According to HSE06, a Cr atom occupying a vanadium lattice site in Ca2VO3 (C2/m, #12) (site fraction 1/8) has a computed widest gap near the Fermi level of 2.918 eV, a computed gap between filled and empty levels of 2.918 eV, a net spin moment of the cell of 1 μB and a largest spin moment on one atom of 3.378 μB.
As measured, SrTiO3 (Pm-3m) has an electron affinity of 3.9 eV. According to r2SCAN, the (10-11) surface plane of strontium titanium oxide (SrTiO3) (R-3, #148) (8.9 Å thin film) has an electron affinity of 0.74 eV.